r2SCAN+U run on GdCrTeO6 [P-31c, #163] finished: maximum local moment m_max = 6.88 μB, volume magnetization μ0M = 0.00 T, FM stabilisation energy against the most favourable competing order = -3 meV per magnetic atom